Simulation summary

formula & case & theory & remark & change in n-type Schottky barrier height (doped − undoped) [eV] \\
\hline
WSi2(110)/Si(111) interface with Se substituted for Si & 1.95×10¹⁴ cm⁻² & HSE06 & a lone dopant may differ; an idealized interface; the same calculation in r2SCAN failed its lab check & -0.06 \\
Ni_Pt substitutional defect at the interface between PtSi(001) and Si(001) & 0.84×10¹⁴ cm⁻² & r²SCAN & another sort of site lies lower; the Fermi level reaches a band edge; an idealized interface; this method failed its lab check & -0.01 \\
Er3Si5(11-21)/Si(001) interface with N substituted for Si & 1.69×10¹⁴ cm⁻² & HSE06 & another sort of site lies lower; a coarse k-mesh; a lone dopant may differ; an idealized interface; the same calculation in r2SCAN failed its lab check & -0.04 \\
PdSi(001)/Si(111) interface with As substituted for Si & 1.3×10¹⁴ cm⁻² & r²SCAN & an idealized interface; this method failed its lab check & 0.04 \\
P in place of Si at the interface of TiN(111) on Si(111) & 1.95×10¹⁴ per cm² & r²SCAN & an idealized interface; this method failed its lab check & -0.05 \\
Ge substituting for Ga at the Pd(001)/GaAs(001) interface & 1.56×10¹⁴ cm⁻² & HSE06 & a coarse k-mesh; an idealized interface; the same calculation in r2SCAN failed its lab check on Si and Ge & -0.05 \\
S substituting for C at the Mo(110)/4H-SiC(0001) interface & 0.61×10¹⁴ cm⁻² & r²SCAN & an idealized interface; this method failed its lab check on Si and Ge & -0.10 \\
Sn-for-Ge/Si substitution at the PtSi(110)/Si0.5Ge0.5(111) heterointerface & 0.63×10¹⁴ cm⁻² & r²SCAN & the Fermi level reaches a band edge; an idealized interface; this method failed its lab check & 0.00 \\
nitrogen impurity on the Si site at the C49 TiSi2(131)/Si(111) interface & 1.3×10¹⁴ cm⁻² & HSE06 & another sort of site lies lower; a nearly equal site gives another shift; this method puts another site lower; an idealized interface; the same calculation in r2SCAN failed its lab check & 0.06 \\
substitutional C on the N site at the HfN(111)/GaN(0001) interface & 2.85×10¹⁴ cm⁻² & r²SCAN & carriers limit the shift; a lone dopant may differ; an idealized interface; this method failed its lab check on Si and Ge & 0.07 \\
O impurity at the P site of the TiN(001)/InP(001) heterointerface & 0.72×10¹⁴ cm⁻² & r²SCAN & a nearly equal site gives another shift; the Fermi level reaches a band edge; an idealized interface; this method failed its lab check on Si and Ge & -0.07 \\
C_Si at the Pt2Si(001)/Si(001) interface & 1.69×10¹⁴ cm⁻² & r²SCAN & another sort of site lies lower; a lone dopant may differ; an idealized interface; this method failed its lab check & 0.10 \\
CoSi2(001) contact to Si(001) with a seven-fold interface and nitrogen substituted for silicon there & 1.69×10¹⁴ cm⁻² & HSE06 & another sort of site lies lower; a lone dopant may differ; an idealized interface; the same calculation in r2SCAN failed its lab check & -0.06 \\
zirconium impurity on the Ti site at the C49 TiSi2(010)/Si(001) interface & 1.69×10¹⁴ cm⁻² & HSE06 & an idealized interface; the same calculation in r2SCAN failed its lab check & 0.01 \\
Si in place of Ga at the interface of Au(001) on β-Ga2O3(100) & 2.83×10¹⁴ per cm² & HSE06 & the Fermi level reaches a band edge; a lone dopant may differ; an idealized interface; the same calculation in r2SCAN failed its lab check on Si and Ge & -0.50 \\
Te in place of Ge at the interface of NiGe(101) on Ge(111) & 1.79×10¹⁴ per cm² & r²SCAN & an idealized interface; this method failed its lab check & -0.07 \\
Co-for-Ti substitution at the TiSi2(311)/Si(111) interface, TiSi2 in the C54 phase & 1.3×10¹⁴ cm⁻² & HSE06 & another sort of site lies lower; an idealized interface; the same calculation in r2SCAN failed its lab check & 0.06 \\
TiSi(010)/Si(110) interface with Ge substituted for Si & 0.8×10¹⁴ cm⁻² & r²SCAN & an idealized interface; this method failed its lab check & 0.00 \\
NiGe(010)/Ge(001) interface with Bi substituted for Ge & 0.78×10¹⁴ cm⁻² & r²SCAN & the Fermi level reaches a band edge; an idealized interface; this method failed its lab check & -0.05 \\
S in place of Si at the interface of NiSi(100) on Si(111) & 0.65×10¹⁴ per cm² & r²SCAN & an idealized interface; this method failed its lab check & -0.01 \\
As in place of Ge at the interface of NiGe(001) on Ge(001) & 1.03×10¹⁴ per cm² & HSE06 & the Fermi level reaches a band edge; a coarse k-mesh; an idealized interface; the same calculation in r2SCAN failed its lab check & -0.09 \\
Sb in place of Si at the interface of MoSi2(110) on Si(111) & 1.95×10¹⁴ per cm² & r²SCAN & an idealized interface; this method failed its lab check & -0.18 \\
H as an interstitial at the interface of NiSi(212) on Si(001) & 1.69×10¹⁴ per cm² & HSE06 & a nearly equal site gives another shift; an idealized interface; the same calculation in r2SCAN failed its lab check & 0.05 \\
Cl interstitial at the C49-TiSi2(021)/Si(110) interface & 0.6×10¹⁴ cm⁻² & r²SCAN & another sort of site lies lower; an idealized interface; this method failed its lab check & -0.04 \\
hydrogen interstitial at the interface between CoSi2(001) and Si(001), sevenfold structure & 1.69×10¹⁴ cm⁻² & r²SCAN & an idealized interface; this method failed its lab check & 0.00 \\
germanium substituting for gallium at the Pt(001)/GaN(0001) interface & 1.42×10¹⁴ cm⁻² & r²SCAN & a lone dopant may differ; an idealized interface; this method failed its lab check on Si and Ge & -0.18 \\
Sc_Ni at the NiGe(010)/Ge(001) interface & 1.55×10¹⁴ cm⁻² & HSE06 & another sort of site lies lower; a coarse k-mesh; a lone dopant may differ; an idealized interface; the same calculation in r2SCAN failed its lab check & -0.16 \\
interstitial F at the Al(001)/Si(001) interface & 0.42×10¹⁴ cm⁻² & r²SCAN & another sort of site lies lower; an idealized interface; this method failed its lab check & 0.00 \\
interstitial Cu at the NiGe(001)/Ge(001) interface & 1.03×10¹⁴ cm⁻² & r²SCAN & another sort of site lies lower; the Fermi level reaches a band edge; an idealized interface; this method failed its lab check & -0.02 \\
Zn impurity at the Ga site of the NiAl(001)/GaAs(001) heterointerface & 0.78×10¹⁴ cm⁻² & r²SCAN & a nearly equal site gives another shift; an idealized interface; this method failed its lab check on Si and Ge & 0.19 \\
Cl interstitial at the PtSi/Si0.5Ge0.5 interface with PtSi(110) ∥ Si0.5Ge0.5(111) & 1.25×10¹⁴ cm⁻² & HSE06 & the Fermi level reaches a band edge; a lone dopant may differ; an idealized interface; the same calculation in r2SCAN failed its lab check & -0.12 \\
Be impurity at the Ga site of the NiAl(001)/GaAs(001) heterointerface & 1.56×10¹⁴ cm⁻² & HSE06 & a coarse k-mesh; a lone dopant may differ; an idealized interface; the same calculation in r2SCAN failed its lab check on Si and Ge & 0.41 \\